First-principles data

crystal	system	theory	Hirshfeld charge on the Te atom [e]	Hirshfeld charge on the methyl ligand [e]	Hirshfeld charge on the methanethiolato ligand [e]	Hirshfeld spin population on the Te atom	Hirshfeld spin population on the methyl ligand	Hirshfeld spin population on the methanethiolato ligand
gaseous TeMe(SMe)⁺	doublet, cation of: (methanethiolato)(methyl)tellurium	ωB97X-D3(BJ)	0.56	0.14	0.30	0.64	0.03	0.33